Formula & Space group & System & Functional & Tensile surface stress averaged over directions [N/m] \\
\hline
Sc3O (10-10) surface & P63/mcm & terminated by Sc over ScO & r2SCAN & 2.0 \\
Ti4CN3 (121) surface & P2/c & terminated by Ti4CN3 over Ti4CN3 & r2SCAN & 4.1 \\
SmRu2B2 (001) surface & Fddd & terminated by Ru over SmB2 & r2SCAN & 0.8 \\
Ba2GaSbS5 (010) surface & Pnma & terminated by Ba over S & r2SCAN+rVV10 & 0.0 \\
Zr8ON2 (001) surface & C2/m & terminated by half a plane of O over Zr4N & r2SCAN & 1.8 \\
tantalum hemicarbide (100) surface & Pnnm & terminated by half a plane of C over 2 Ta & r2SCAN & 2.7 \\
YPtSi & Pnma & (100) surface, ending in half a plane of Y over Si, Pt, Pt, Si and 2 Y & r2SCAN & 1.4 \\
LaGe5 (103) surface & Immm & terminated by LaGe5 over LaGe5 & r2SCAN & 1.1 \\
NiIr2 & Immm & (001) surface, ending in half a plane of Ni over Ir & r2SCAN & 2.1 \\
UPb (101) surface & I41/amd & terminated by U over Pb & r2SCAN & 1.1 \\
LaScC & Pmmn & (013) surface, ending in La over Sc and C & r2SCAN+rVV10 & 0.3 \\
CsCuBr3 & C2221 & (110) surface, ending in Cs over Br & r2SCAN+rVV10 & 0.1 \\
Fe7Co (010) surface & C2/m & terminated by Fe7Co over Fe7Co & r2SCAN & 2.0 \\
Sc4Pd2CuGa & R-3m & (0001) surface, ending in half a plane of Cu over Sc & r2SCAN & 1.8 \\
Zr5Sn3N (10-10) surface & P63/mcm & terminated by Sn over Zr & r2SCAN & 3.3 \\
LaPd4Pt2 (100) surface & I4/mmm & terminated by 2 Pd over LaPt2 & r2SCAN & 2.1 \\